When a defect pair of a vacancy on the Hf sublattice and W incorporated on the Hf sublattice in monoclinic hafnium dioxide [#14] (μ_tot(q = 0) = 0 μB, μ_tot(q = -1) = 1 μB) is calculated with HISS (remark: one charge is never the lowest (negative U); such values missed their lab check), the vertical emission energy if radiative (electron capture at charge 0) is 1.47 eV.